Simulation summary

the gas-phase reaction AlH(CH3)Br → Al(CH3) + HBr | PBE0-D3(BJ) | TS imaginary mode frequency (absolute value) 462 cm⁻¹ | d_TS(Al-H), breaking bond 1.769 Å | d_TS(Al-Br), breaking bond 2.874 Å | d(Br–H) at the transition state for the incipient bond 1.693 Å
polar orthorhombic (Pca21) Hf0.5Zr0.5O2 with Gd on 6.25% of the cation sites and compensating vacancies on 1.56% of the O sites, stress-free, one quasi-random Hf15Zr15Gd2O63 cell | HSE06 (remark: not checked against measurements) | VRH bulk modulus 205 GPa | G_H 103 GPa
gaseous GaCl2(O2CH) | PBE0-D3(BJ) | coordination bond length Ga-Cl, central atom to ligand 2.107 Å | coordination bond length Ga-O, central atom to ligand 1.989 Å | intrinsic atomic orbital partial charge on the central gallium 0.98 e | QTAIM atomic charge q(Ga) at the central atom 1.76 e
nonpolar orthorhombic Pbcn HfO2 co-doped with 6.25 cat.% Al and 6.25 cat.% Sc and charge-compensated by vacancies on 3.12% of the oxygen sites, stress-free, one quasi-random Hf28Al2Sc2O62 cell | r2SCAN+rVV10 | effective coordination number of aluminum 4.9 | mean bond length around Al 1.863 Å | effective coordination number of hafnium 5.7 | mean bond length around Hf 2.076 Å | effective coordination number of scandium 5.3 | mean bond length around Sc 2.070 Å
T-phase (P42/nmc) ZrO2 (110) film with 7 layers of metal ions and vacuum on both sides, indexed on a 3.6 × 3.6 × 5.2 Å cell, bare | one-shot HSE06 on r2SCAN+rVV10 orbitals and geometries (remark: not checked against measurements) | parent-crystal ΔE vs. bulk monoclinic (P21/c) 96.6 meV per cation
bond scission of adsorbed CH3NC that gives CH2NC* and H* on rhodium (111) | harmonic transition-state theory on optB88-vdW//rev-vdW-DF2 (remark: the same calculation in rev-vdW-DF2 missed its lab check on barriers) | log10(k_f/s⁻¹) at 200 °C 1.9 | log10(k_f/s⁻¹) at 300 °C 3.5 | log10(k_f/s⁻¹) at 400 °C 4.6 | common logarithm of the rate constant of the back reaction in s⁻¹ per site, at 300 °C and unit coverages 5.4
WOCl2 adsorbed on W(110) | rev-vdW-DF2 (remark: this method missed its lab check; some starts fell apart, so it may be short-lived) | adsorption energy E_ads (negative = bound) -5.21 eV | energy of formation from W(s), HCl(g), H2O(g) and H2(g) -3.68 eV
fragmentation [GaF]⁺ → [Ga]⁺ + F (gas phase) | ωB97M-V//ωB97X-D3(BJ) (remark: not checked against measurements) | 0 K dissociation energy 1.26 eV
the aqueous cleavage of the Si-O bond of Si(OSiH3)2(OH)-OSiH3 (a cluster model of SiO2) by H2F3⁻, 3 further explicit waters, etchant at 1 mol/L, associative path | LC-ωPBE-D3(BJ)/SMD//B3LYP-D4 (remark: this method missed its lab check) | ΔG of the reactant complex vs. separated reactants (25 °C) 26.1 kJ/mol | Gibbs free energy of the first transition state (Si-F bond formation and 2 H transfers) relative to the separated reactants at 25 °C 55.6 kJ/mol | G(first intermediate, adduct) − G(separated reactants) at 25 °C 42.8 kJ/mol | Gibbs free energy of the second transition state (H transfer) relative to the separated reactants at 25 °C 47.2 kJ/mol | ΔG of the second intermediate vs. separated reactants (adduct, 25 °C) 42.5 kJ/mol | ΔG‡ for Si-O bond cleavage via TS3 measured from the separated reactants at 25 °C 47.4 kJ/mol
oxidative addition PtCl2(CO)(g) + HI(g) → PtHCl2I(CO)(g) | ωB97M-V//ωB97X-D3(BJ) (remark: this method missed its lab check on activation energies; the saddle lies below the product) | ΔH‡ (298 K, singlet path, vs. separated reactants) -34.6 kJ/mol
amorphous phase of In-Ga-Zn-O with 1:3:6 cation stoichiometry, Zn atom (with a share of the trapped electrons; neighbours O at 1.99, 2.13 and 2.22 Å; nearest metal Zn at 2.51 Å; 2.69 Å from the defect) at interstitial H (charge -1; as a hydroxyl; nearest metals Zn at 2.5 Å, Zn at 2.6 Å, Zn at 2.7 Å, Ga at 2.8 Å and Ga at 2.8 Å) | r²SCAN (remark: not checked against measurements; a learned potential made the glass; metals trap two of the electrons, and in HSE06 such forms are almost never as stable as charge +1; without the cell's charged background, about 0.2 eV higher per unit of positive charge; with the core hole its sign may differ) | Zn 1s BE shift (initial state only) vs. mean Zn BE of the defect-free film 0.97 eV | initial-state ΔBE(Zn 1s) vs. the same atom without the defect 1.07 eV
β-ZrF4 (100) facet, reaction Zr(HCOO)3* + F* → Zr vacancy + ZrF(HCOO)3(g) at a top Zr atom (originally bonded to 6 F), 1.54 nm² cell | ωB97M-V//r2SCAN+rVV10 (remark: not checked against measurements) | E_des(etch product) 5.10 eV
the transition state in the aqueous oxidation of the Si-Si bond of SiH(SiH3)2-SiH3 (a cluster model of silicon) by HOCl, 3 further explicit waters, etchant at 1 mol/L, one-step oxidation; at this point: 2 Si-O bonds form, Si-Si breaks and O-Cl breaks | ωB97M-V/SMD//B3LYP-D4 | Wiberg bond index of the Si–Si bond to the leaving group 0.78 | charge of the central Si in Knizia's intrinsic atomic orbital scheme -0.04 e | IAO charge on the leaving Si 0.61 e | WBI(Si–O, forming) 0.11
molecular H2 at an interstitial site in a-Ga2O3, mean over sites beside voids | HSE06 + transition-state theory with r2SCAN prefactors (remark: a learned potential made the glass; not checked against measurements) | log₁₀(k/s⁻¹) of the lowest-barrier H2 migration hop at 100 °C, q = 0 -7.5 | log₁₀(k/s⁻¹) of the lowest-barrier H2 migration hop at 250 °C, q = 0 -2.0 | log₁₀(k/s⁻¹) of the lowest-barrier H2 migration hop at 400 °C, q = 0 1.1
polar Pca2₁ Hf0.5Zr0.5O2 containing Sc on 6.25% of cation sites together with compensating O-site vacancies on 1.56% of O sites, (111) film at -1% biaxial strain, one quasi-random Hf15Zr15Sc2O63 cell, uniform polarization reversal with oxygen crossing the cation planes, through Pbcm | r2SCAN+rVV10 (remark: this method missed its lab check; real films switch at far lower fields) | intrinsic E_c from the steepest slope of the path (forward) 16.8 MV/cm | intrinsic coercive field for backward switching, from the steepest slope of the energy path 15.9 MV/cm
gaseous RuF2(CO)2, name: dicarbonyldifluororuthenium | ωB97X-D3(BJ) (remark: a ground state's spin is unsure) | Hirshfeld charge on Ru 0.63 e | net charge on each F atom from Hirshfeld population analysis -0.35 e | q_Hirshfeld per CO ligand 0.04 e
θ-CuAl2(001) slab with one Zn atom substituted at the Cu site 1.0 Å below its Al-terminated surface | r2SCAN+rVV10 on rescaled rev-vdW-DF2 geometries (remark: the same calculation in rev-vdW-DF2 missed its lab check on pure metals) | substitution energy of Zn for Cu relative to bulk Zn and bulk Cu 0.54 eV | energy of the impurity at this site relative to the same kind of site 3.5 Å deep (negative means more stable here) -0.14 eV
Cu2O(100) with 5.6 bridging OH per nm² (a model of copper's native oxide), reaction Hf(NMe2)4 → Hf(NMe2)3* + NMe2* (Hf(NMe2)4 = tetrakis(dimethylamido)hafnium) at a full inhibitor layer of bis(dimethylamino)dimethylsilane (bound by SiMe2(NMe2)2 + H* → SiC4H12N* + C2H7N; 1.4 per nm²), less one molecule per cell,, 1.43 nm² cell, gas at 10 Pa | transition-state theory on HSE06-D3(BJ)//r2SCAN+rVV10 (remark: not checked against measurements; from a constrained structure, not a true saddle; with estimated vibrations) | log10[k(250 °C)/s⁻¹] for the adsorbed precursor state reacting 5.9
silicon-I, substitutional Co, charge +1, no free-carrier scattering, 1e20 defects/cm³ | r2SCAN + T-matrix and Boltzmann transport (remark: this method missed its lab check on dopants that give free carriers) | average phonon-defect scattering rate at 1 THz due to force-constant changes only 0.088 ns⁻¹ | average phonon-defect scattering rate at 1.5 THz due to force-constant changes only 0.44 ns⁻¹ | average phonon-defect scattering rate at 2 THz due to force-constant changes only 1.4 ns⁻¹ | average phonon-defect scattering rate at 3 THz due to force-constant changes only 7.7 ns⁻¹ | average phonon-defect scattering rate at 4 THz due to force-constant changes only 72 ns⁻¹ | average phonon-defect scattering rate at 6 THz due to force-constant changes only 89 ns⁻¹
gaseous PtI2⁺, doublet, cation of: platinum diiodide | r2SCAN-D4//ωB97X-D3(BJ) (remark: the ion may have a lower form) | quartet-state electronic energy with respect to the doublet state 0.18 eV
amorphous In-Zn-O with In:Zn = 1:2, O atom (bonded to 1 In and 3 Zn; 3.79 Å from the defect) at an O vacancy (charge +2; the missing O was bonded to 1 In and 3 Zn; nearest metals In at 2.3 Å, Zn at 2.4 Å, Zn at 2.5 Å, Zn at 2.7 Å and Zn at 3.3 Å) | r²SCAN (remark: such values missed their lab check; a learned potential made the glass) | electric quadrupole coupling constant C_Q of the O-17 nucleus 2.26 MHz | asymmetry parameter η of the electric field gradient tensor 0.58
clean ruthenium (0001) surface, reaction Hf(MeCp)2Me(OMe) → Hf(MeCp)2(OMe)* + Me* (Hf(MeCp)2Me(OMe) = methoxo(methyl)bis(methylcyclopentadienyl)hafnium) at a full inhibitor layer of acetylacetone (enol) (bound by Hacac → C5H7O2* + ½ H2; 2.5 per nm²), 1.57 nm² cell, gas at 10 Pa | transition-state theory on rev-vdW-DF2//r2SCAN+rVV10 (remark: not checked against measurements; from a constrained structure, not a true saddle; the product can fall back, so it assumes a further step that takes 1 s; with estimated vibrations) | common logarithm of the net per-site reaction rate in s⁻¹ at 150 °C, competition from other reactions ignored -11.3 | common logarithm of the net per-site reaction rate in s⁻¹ at 250 °C, competition from other reactions ignored -12.6 | common logarithm of the net per-site reaction rate in s⁻¹ at 350 °C, competition from other reactions ignored -13.4
Si-Si bond cleavage in Si(SiH3)2(OH)-SiH3 (a cluster model of silicon) by HF2⁻ in aqueous solution, 4 further explicit waters, etchant at 1 mol/L, associative path | ωB97M-V/SMD//B3LYP-D4 (remark: this method missed its lab check; no saddle was found, so a constrained structure stands in for it) | Gibbs energy change from the separated reactants to transition state 2 (Si–Si bond scission) at 25 °C 70.2 kJ/mol
the reaction CCCCC* → CCC* + C2* on Si-terminated TaSi2(10-12) | rev-vdW-DF2 (remark: not checked against measurements; the surface itself rearranges) | energy change of the surface reaction, each species adsorbed on its own -0.26 eV